DFT results

formula; space group; theory; remark; result
CrHfNSe2; #11; r2SCAN+rVV10; the magnetic order is undecided; "largest atomic moment 2.95 μB; magnetisation 0.40 T; lead of parallel spins over the best other order 0.0 meV per magnetic atom"
LiBaSr2Sc2GaAs2O5; Imma; HSE06, with r2SCAN's spin-orbit correction; -; calculated band gap in the cell 2.05 eV
tantalum molybdenum chromium carbide (TaMoCrC); #99; DFT (r2SCAN); -; "density 10.89 g/cm³; energy above competing phases 45 meV/atom; cohesive energy 6.48 eV/atom; states at Fermi level 0.32 per eV per atom"
Ag2SnTe3; Immm; a learned potential, quasi-harmonic to first order, on a structure that the potential relaxed and DFT didn't; -; "mean linear thermal expansion at 300 K by a learned potential 22.1 10⁻⁶/K; mean Grüneisen parameter at 300 K by a learned potential 2.61; thermal pressure coefficient at 300 K by a learned potential 4.12 MPa/K; thermal expansion along a at 300 K by a learned potential 21.0 10⁻⁶/K; thermal expansion along b at 300 K by a learned potential 21.3 10⁻⁶/K; thermal expansion along c at 300 K by a learned potential 24.1 10⁻⁶/K"